First-principles data

wurtzite-stannite CZGeS (No. 31), As at the S position (AsS) (site 1 of 3), 1 in 16; hybrid DFT (HSE06) (remark: doubtful: it includes the strain energy of another functional's geometry); substitution energy 1.9 eV
In3Cu2Co2Sb3 (No. 156), Ru at the Co position (RuCo) (next to 1 Cu, 1 In and 6 Sb), 1 in 6; vdW-DF-cx (remark: doubtful: it includes the strain energy of another functional's geometry); substitution energy 0.1 eV
RhIrAl4 (No. 123), Ni at the Rh position (NiRh), 1 in 4; vdW-DF2 (remark: doubtful: it includes the strain energy of another functional's geometry); substitution energy 0.9 eV
ordered ZnS0.5Se0.5 (No. 6), Cl at the S position (ClS) (site 1 of 3), 1 in 6; DFT (r2SCAN); substitution energy 1.9 eV
stannite Cu2CdGeTe4, Sn at the Te position (SnTe), 1 in 16; WC (remark: doubtful: it includes the strain energy of another functional's geometry); substitution energy 1.0 eV
ScFeGe (No. 139), Si at the Ge position (SiGe), 1 in 10; DFT (PBEsol); substitution energy -0.2 eV
VPd4Ni3Ge4 (P-4m2), Li substituting for Ni (site 3 of 3), 1 in 12; DFT (r2SCAN); substitution energy 0.4 eV
ordered Ge0.75Si0.25 (No. 25), P at the Ge position (PGe) (next to 4 Ge), 1 in 24; DFT (PBEsol); substitution energy 0.4 eV
ordered InTe0.25S0.75 (No. 6), Sb at the Te position (SbTe), 1 in 4; PET-OMAD-S (machine-learned potential); substitution energy 1.0 eV
YPd5Si (No. 123), Au at the Pd position (AuPd) (12-fold site), 1 in 20; PET-OMat-S (machine-learned potential); substitution energy 0.2 eV
AgFeZr2F11 (No. 12), Sc at the Zr position (ScZr), 1 in 4; DFT (PBEsol); substitution energy -0.3 eV
Ga2AlAs3 (R3), Cd substituting for Al (site 2 of 2), 1 in 4; hybrid DFT (HSE06) (remark: doubtful: it includes the strain energy of another functional's geometry); substitution energy 1.8 eV
CuHgF5 (No. 12), Al at the Hg position (AlHg), 1 in 4; DFT (PBEsol); substitution energy -8.3 eV
P2Se (No. 11), S at the P position (SP) (next to 3 P), 1 in 16; rVV10; substitution energy 0.6 eV
Rb2NaAsF6 (No. 225), Mg at the Na position (MgNa), 1 in 4; r2SCAN+rVV10; substitution energy 0.3 eV
distrontium stannate (No. 64), Cd at the Sn position (CdSn), 1 in 4; MS1 (remark: doubtful: it includes the strain energy of another functional's geometry); substitution energy 5.4 eV
Nb3Mo3CoAl (No. 146), Au at the Co position (AuCo), 1 in 4; PET-OMat-S (machine-learned potential); substitution energy -0.1 eV
Sc4SiTe3 (No. 13), Se at the Te position (SeTe) (site 1 of 3), 1 in 12; hybrid DFT (HSE06) (remark: doubtful: it includes the strain energy of another functional's geometry); substitution energy -0.9 eV
Mn11Si5 (Pm-3m), Al substituting for Si (site 1 of 3), 1 in 10; DFT (PBEsol) (remark: doubtful: the cells may be in different spin or electronic states, so their differences needn't come from the stated change); substitution energy 0.7 eV
ordered Sr0.75Ca0.25HfO3 (No. 6), Ti at the Hf position (TiHf) (site 2 of 2), 1 in 8; r2SCAN+rVV10 (remark: doubtful: it includes the strain energy of another functional's geometry); substitution energy 1.2 eV
TiAl2 (No. 141), Cr at the Al position (CrAl) (next to 8 Al and 4 Ti), 1 in 16; MACE-MPA-0 (machine-learned potential); substitution energy 0.9 eV
InGa5P5As (No. 8), Sn at the P position (SnP) (site 5 of 5), 1 in 15; DFT (r2SCAN); substitution energy 1.8 eV
Cr3Si-type Nb3Pt, Ge at the Nb position (GeNb), 1 in 24; hybrid DFT (HSE06); substitution energy -0.2 eV
rock-salt CaO (Fm-3m), Br substituting for O, 1 in 16; DFT (r2SCAN); substitution energy 6.1 eV